compound; space group; system; functional; remark; volume per atom [Å³/atom]
magnesium copper gallium selenide (Mg2CuGaSe4); I-42m, #121; uniaxial strain ∥ [110]: +1.6%; PBEsol; -; 23.9
magnesium beryllium telluride (Mg3BeTe4); P-43m, #215; -; PBEsol; -; 30.2
Ga2In2AsSb3; R3m; -; HSE03; -; 30.7
Mg2 Mn3 S1 Te4; R3m, #160; -; HSE06; not the ground state; 31.0
aluminum gallium antimonide (AlGaSb2); P-4m2, #115; -; optB88-vdW; -; 30.3
N1 O3 Sr2 Ta1; Cmcm, #63; -; MACE-MPA-0 (machine-learned potential); -; 15.1
iridium nickel silicide (IrNiSi4); P4/mmm, #123; -; PET-OMat-S (machine-learned potential); -; 14.4
Al2 As3 In2 Sb1; Cm, #8; -; SCAN+rVV10; -; 26.7
barium calcium oxide (BaCa2O3); Immm, #71; -; LDA; -; 16.0
Ge1 Si1 Sn8; I-4, #82; -; MACE-MPA-0 (machine-learned potential); -; 32.5
ZrNH; F-43m; -; r2SCAN; -; 10.5
V-Ir compound V4Ir; C2/m, #12; -; r²SCAN+rVV10; -; 13.2